trigonal MgZnTe2 (P3m1)
functional: PBE
enthalpy of formation: -0.7 eV/atom